Calculated properties

zinc-blende Si0.5Ge0.5 in F-43m, complex of F in an interstitial position and Sn incorporated on the Ge sublattice (F_{i}–Sn_{Ge}), an ordered alloy, charge +1, C1 but nearly Cs symmetry, local vibrational mode: the highest of 5 found about its light atoms, mainly a stretch of Si-F | RPBE at r2SCAN's lattice (remark: the defect has a further local mode, which wasn't calculated) | harmonic vibrational frequency (64-site supercell, single k-point): 646 cm-1
Ce-alloyed polar Pca2₁ HfO2 with Ce on 12.5% of cation sites, epitaxially strained to the (111) plane of the polar phase at +2% biaxial strain, in its own lowest-energy orientation, single Hf28Ce4O64 SQS | HSE06 on r2SCAN+rVV10 geometries (remark: not checked against measurements) | energy relative to the polar orthorhombic Pca2_1 film: 0.0 meV per formula unit
HfZrO4 in Pc, Si on Hf's site next to a vacancy of O, on the O site with 2 Hf + 1 Zr neighbours at a mean 2.11 Å, net spin 0 μB at charge +2 and 1 μB at charge +1 | HSE06 hybrid DFT (remark: one charge is never the lowest (negative U); the host also self-traps holes; such values missed their lab check) | full width at half maximum of the emission band at 0 K for hole capture at charge +1: 0.51 eV
surface reaction HI(a) → H(a) + I(a) over Si-terminated NiSi2(111) precovered by I at 6.9 per nm², cell cross-section 1.15 nm^2 | harmonic transition-state theory on rev-vdW-DF2 (remark: this method missed its lab check on clean surfaces' barriers; any barrier to entering the layer is left out) | common logarithm of the reaction probability per surface collision from the gas phase at 300 °C, layer blocking not included: -3.8
CH2OH(ad) on a Ru(10-15) slab preloaded with 1.8 acac ligands per nm², 1.69 nm² cell, acac: acetylacetonate | rev-vdW-DF2 (remark: this method missed its lab check on clean surfaces) | formation energy (gas-phase references: CH4, H2O, H2): 0.17 eV
initially bare β-Si3N4(10-10), after adsorbing 2.3 HBr per nm², 1.32 nm² cell | r2SCAN+rVV10 (remark: a rebuilt layer, which a real surface needn't reach) | ΔV_vac relative to the unmodified surface, referenced to the bulk-like potential in the slab interior: -0.46 eV
interstitial H in amorphous In-Ga-Sn oxide (In:Ga:Sn = 4:1:1), 155-atom sample no. 1 | HSE06 (relaxed in HSE06) + transition-state theory with r2SCAN prefactors (remark: a learned potential made the glass; the activation energy is too high, to judge by measurements on In-Ga-Zn oxides) | lg(D0 / cm² s⁻¹), charge state +1, Arrhenius fit over 100–400 °C: -1.7
TiTaN2 in I4_1/amd, Si incorporated on the N sublattice (SiN), alloy with an ordered atomic arrangement | r2SCAN meta-GGA | net Bader charge of silicon: -1.19 e | atomic magnetic moment of silicon: 0 μ_B | V_rel: 14.2 Å3 | d_min(Si-Ti): 2.30 Å | d_min(Si-Ta): 2.36 Å | d_min(Si-N): 2.90 Å
sapphire (aluminum oxide), complex of Ge incorporated on the Al sublattice and C incorporated on the Al sublattice (GeAl–CAl), charge -1, spin 1/2, about C3 symmetry, nucleus: Al with 6 O at 1.84 to 2.00 Å, 4.4 Å from the atom with the most spin, mean of 3 alike | PBEsol on HSE06 geometries (remark: this charge is never the stable one) | e²qQ/h of ²⁷Al: 3.09 MHz | net spin within the atom's Voronoi cell: 0.003 electrons
isolated Co atom on a WSe2 monolayer under 3% in-plane biaxial tensile strain | DFT (PBEsol) (remark: the same calculation in r2SCAN+rVV10 missed its lab check on barriers; the adatom is metastable, as it's lower once it enters or rearranges the surface) | hopping diffusion barrier E_hop along the lowest-barrier direction: 0.946 eV
In_Cd-doped wurtzite CdS (P63mc, 6.25% of Cd sites, 1.2×10²¹ cm⁻³), periodically repeated neutral impurity, at the pure host's r2SCAN+rVV10 lattice constants, SOC not included | LAK on r2SCAN geometries (remark: not checked against measurements) | energy shift of the top of the valence band on doping, with the cores of the host atoms lined up: -0.047 eV | band-unfolding weight of the VBM state: 91 % | indium character of the valence band edge: 0.2 % | conduction-band shift ΔEc relative to the undoped crystal, aligned at the host cores: -0.213 eV | unfolded spectral weight of the conduction band minimum: 91 % | CBM weight on In: 14 %
gaseous NiHCl, name: chlorohydridonickel | G0W0@ωB97X-D3(BJ)//ωB97X-D3(BJ) (remark: not checked against measurements) | EB of occupied level 7 (numbered from the HOMO, degenerate levels grouped): 12.5 eV | EB of occupied level 8 (numbered from the HOMO, degenerate levels grouped): 13.0 eV | EB of occupied level 9 (numbered from the HOMO, degenerate levels grouped): 13.7 eV | EB of occupied level 10 (numbered from the HOMO, degenerate levels grouped): 14.1 eV | EB of occupied level 11 (numbered from the HOMO, degenerate levels grouped): 14.6 eV | EB of occupied level 12 (numbered from the HOMO, degenerate levels grouped): 14.9 eV
wurtzite aluminum nitride in P6_3mc, complex of a N vacancy and Hf incorporated on the Al sublattice (VN–HfAl), charge 0, spin 1, about Cs symmetry, nucleus: N with 4 Al at 1.90 to 1.93 Å and 1 Hf at 2.90 Å, 2.9 Å from the atom with the most spin | HSE06 hybrid DFT | site-projected net spin of p character (PAW sphere): 0.031 electrons
one Sc atom on a free-standing 1H-MoTe2 sheet with an isolated Mo vacancy, relaxed adsorbed position, 62 atoms per periodic cell of the sheet | r2SCAN+rVV10 | HOMO level, with the atom-side vacuum level as zero: -4.32 eV | lowest unoccupied eigenvalue aligned to the electrostatic vacuum potential on the atom's side: -3.88 eV
Ga vacancy point defect near the junction of GaN(0001) and Al0.5Ga0.5N lattice-coherent with it in the plane, d = 1.0 Å from interface 1 into GaN, (0001) Ga-face of GaN abutting Al0.5Ga0.5N, NN: 4 N | TASK (remark: one site in one model; a metastable level in HSE06; a broken-symmetry spin state; the same calculation in HSE06 missed its lab check) | +1/0 CTL relative to the GaN VBM: 0.01 eV
antipolar Pbca HfO2 co-doped with 3.12% Al on the cation sublattice and 1.56% H on the anion sublattice, fully relaxed Hf31AlO63H supercell, one special quasi-random structure | r2SCAN+rVV10 | average QTAIM atomic charge of Al: 2.60 e | average QTAIM atomic charge of Hf: 2.73 e | average QTAIM atomic charge of H: -0.63 e | average QTAIM atomic charge of O: -1.37 e
distorted cubic TaN(100) without adsorbates, O atom (bonded to C, and to Ta of the surface) of intact adsorbed EtCOOH, surface concentration Γ = 0.65 nm⁻² | RPBE ΔSCF on r2SCAN+rVV10 geometries (remark: not checked against measurements; the thin slab distorts; the surface is metastable, as it has a lower form; the slab is probably too thin, so it may be 0.4 eV off; at best metastable, as a reacted form is lower) | core-level O 1s binding-energy shift (relative to O bonded to C in gaseous EtCOOH, after adding the adsorbate-free surface's work function): -3.00 eV
CCCHCHCO(ads) → CHCHCC(ads) + CO(ads) on Rh(100) | RPBE//rev-vdW-DF2 (remark: not checked against measurements) | reaction energy with each species adsorbed separately: -0.72 eV
ditantalum nitride in P-31m, C_{i} diffusion, direction of highest diffusivity, parallel to the (001) plane, at equilibrium C replaces one N and pushes it off its site | RPBE + harmonic transition-state theory on rescaled r2SCAN geometries and vibrations (remark: not checked against measurements; the lowest interstitial has a host atom off its site, which may take a high barrier to reach; in the undisturbed crystal it would dissolve less, bind to vacancies more strongly and perhaps move faster; reaching this path from the most stable site may cost more) | log10 of the diffusion coefficient in m²/s at 100 °C: -48.8 | log10 of the diffusion coefficient in m²/s at 400 °C: -30.3 | log10 of the diffusion coefficient in m²/s at 800 °C: -21.7 | activation energy for diffusion from the Arrhenius slope at 400 °C: 3.07 eV | log₁₀[D₀/(m² s⁻¹)] at 400 °C: -7.3
amorphous gallium zinc oxide with an atomic Ga:Zn ratio of 5:1, 12 Zn atoms, quenched structure 3, no defects | r2SCAN with semicore states (remark: such values missed their lab check; a learned potential made the glass) | average magnitude of the ⁶⁷Zn quadrupole coupling constant C_Q over all Zn atoms: 20.5 MHz | magnitude of the ⁶⁷Zn quadrupole coupling constant C_Q averaged over the 7 atoms with 4 O nearest neighbors: 20.3 MHz | magnitude of the ⁶⁷Zn quadrupole coupling constant C_Q averaged over the 4 atoms with 5 O nearest neighbors: 20.4 MHz
polar orthorhombic hafnia in Pca2_1, complex of Y incorporated on the Hf sublattice and Mg incorporated on the Hf sublattice (YHf–MgHf), global-minimum configuration found for each charge state | r2SCAN meta-GGA (remark: the pair may not be bound; its two charges lie on unlike sites or axes; not checked against measurements) | ε(-/3-) − Ev: 0.77 eV | pressure coefficient of ε(-1/-3) − EV: 10 meV/GPa | pressure coefficient of the (-1/-3) transition level relative to the conduction band, as depth below the CBM: 1 meV/GPa
quartz (silicon dioxide) in P3_221, complex of Na in an interstitial position and Al incorporated on the Si sublattice (Na_{i}–Al_{Si}), charge +1, spin 1/2, about C1 symmetry, nucleus: Si with 4 O at 1.59 to 1.68 Å, 1.68 Å from the atom with the most spin | DD-PBE0 on HSE06 geometries (remark: HSE06, which gave the structure, may spread the hole too far) | net spin within the atom's Voronoi cell: -0.008 electrons
cassiterite (stannic oxide), complex of Ga incorporated on the Sn sublattice and F incorporated on the O sublattice (GaSn–FO), charge +1, spin 1/2, about Cs symmetry, nucleus: Sn with 6 O at 2.01 to 2.20 Å, 2.2 Å from the atom with the most spin | PBEsol on HSE06 geometries | net spin within the atom's Voronoi cell: -0.005 electrons
anatase polymorph of TiO2 with 1 Nd and 1 Ta incorporated substitutionally at Ti sites for every 16 formula units, lowest-energy configuration found, zero stress, space group P1, axes of the ideal anatase cell with a ≤ b | PBEsol on r2SCAN+rVV10 geometries (remark: this method missed its lab check) | clamped-ion permittivity ε∞,a: 6.33 | ε^∞_bb: 6.35 | optical dielectric constant along the c axis: 5.78
hafnon (hafnium orthosilicate), Mo_{i} diffusion, path: the lowest for long-range travel along one line, charge +2 | r2SCAN meta-GGA (remark: not checked against measurements) | migration barrier: 1.08 eV | migration volume ΔVm = ∂Em/∂P: 2.8 Å3
chd adsorbed on Mo(110) precovered with 8.0 Cl per nm², 1.12 nm² cell, chd: 1,3-cyclohexadiene | optB88-vdW//rev-vdW-DF2 (remark: the same calculation in rev-vdW-DF2 missed its lab check on clean surfaces; it binds differently on the clean surface) | adsorption energy relative to that on the clean surface (positive = destabilized): 1.92 eV
m-zirconium dioxide, Ta in an interstitial position (Ta_{i}), atoms exchanged with reservoirs of the pure elements | HSE06 hybrid DFT (remark: a lower state may be missing; a hybrid suits this metal reservoir poorly; not checked against measurements) | formation energy at the VBM for charge state 0: 5.47 eV | formation energy at the VBM for charge state -1: 10.19 eV
IrSi in Pnma, Sb migration by the interstitial mechanism, axes b < a < c | r2SCAN meta-GGA (remark: not checked against measurements) | energy barrier for migration parallel to [010]: 2.86 eV | migration barrier in all three dimensions: 3.15 eV | highest saddle-point energy along the Sb diffusion path relative to bulk Sb: 5.76 eV
solid Ti(C9H27Si4)(NMe2)3 (C9H27Si4 has SMILES C[Si](C)(C)[Si-]([Si](C)(C)C)[Si](C)(C)C), molecular crystal, space group R3c, Z = 2 in the primitive cell, hypothetical structure based on the Hf analogue | r2SCAN+rVV10//rev-vdW-DF2 (remark: the same calculation in rev-vdW-DF2 missed its lab check on differences between like compounds; melting and decomposition are ignored) | decimal logarithm of the saturated vapour pressure in Pa at 25 °C: -6.3 | decimal logarithm of the saturated vapour pressure in Pa at 150 °C: 0.7 | decimal logarithm of the saturated vapour pressure in Pa at 200 °C: 2.4 | decimal logarithm of the saturated vapour pressure in Pa at 250 °C: 3.8 | temperature for a sublimation pressure of 1 Torr: 464 K
dissociation of Si3H8* into SiH3SiH2SiH2* and H* on the Si-terminated C54 TiSi2(111) surface precovered with 5.9 I atoms/nm², cell cross-section 1.36 nm^2 | r2SCAN+rVV10//rev-vdW-DF2 (remark: the same calculation in rev-vdW-DF2 missed its lab check on clean surfaces' barriers; the layer has a lower arrangement that the search missed; the layer rearranges into a higher form than its reference, and a lower one may exist; it binds differently on the clean surface) | TS energy shift, covered minus clean surface, gas-referenced: 0.86 eV
MoSi2 in I4/mmm, cleavage through a sheet of P on Si sites in the (001) plane, C11b structure, 2.44 P per nm² or 1 per 4 primitive cells of the plane, neutral cell, cut between atomic planes 1.33 Å apart, with Si outermost on both sides | r2SCAN meta-GGA (remark: not checked against measurements) | change in work of separation per P solute atom vs. the undoped crystal, without surface relaxation: -1.11 eV | maximum traction under rigid separation: 34.1 GPa | change in peak cohesive stress (σ_max − σ_max,pure)/σ_max,pure: -3.7 %
amorphous mixed oxide of indium, gallium and zinc in the atomic proportions 1:3:6, In atom (bonded to 5 O; 2.96 Å from the defect) at interstitial H (charge +1; as a hydroxyl; nearest metals Zn at 2.3 Å, Zn at 2.4 Å, Zn at 2.8 Å, Zn at 2.9 Å and In at 2.9 Å) | r2SCAN meta-GGA (remark: such values missed their lab check, which had only other elements; a learned potential made the glass) | C_Q (e²qQ/h) of ¹¹⁵In: 84 MHz | EFG asymmetry parameter η: 0.28